[DFT-r2SCAN] CuAl2-type Ta2Ni(100) slab, 9.2 Å thick layer: average nearest-neighbour interatomic distance = 2.519 Å, slab thickness between the outermost nuclei = 7.597 Å, smallest interatomic separation = 2.421 Å
[DFT-r2SCAN] Hg3SSe2 in Cc, (010) surface, 6.4 Å film: average nearest-neighbour interatomic distance = 2.544 Å, slab thickness between the outermost nuclei = 4.790 Å, smallest interatomic separation = 2.491 Å